compound, symmetry, functional, "phonon mean-free-path at a normalised accumulated thermal conductivity of 0.5 at 300 K (Peierls–Boltzmann equation, r²SCAN) [nm]", r2SCAN BTE 4ph share of heat-carrying phonon scattering at T = 300 K [%]
orthorhombic BaSi6N8, "Imm2, no. 44", DFT-r2SCAN, 35.8, 6.8